Computed values

With DFT (LDA), we obtain for FeNi2 (space group P-62m) a mean density of states in a window of roughly ±0.2 eV centred on EF of 0.910 states/eV per atom, a spin polarization near the Fermi level of -63.61 % and a highest spin magnetic moment among all atomic sites of 2.793 μ_B.